Calculated properties

At the PBE0-D3(BJ)//ωB97X-D3(BJ) level, gaseous Mo(C2H4)(CO)⁻ (doublet, anion of: carbonyl(ethylene)molybdenum) (remark: a ground state's spin is unsure) shows an electronic energy of the sextet relative to the doublet of 0.05 eV and an electronic energy of the quartet relative to the doublet of -0.03 eV.
According to B2GP-PLYP-D3(BJ)//ωB97X-D3(BJ), gaseous MoCpBr⁻ (doublet, anion of: bromo(cyclopentadienyl)molybdenum) has an electronic energy of the sextet relative to the doublet of 0.48 eV.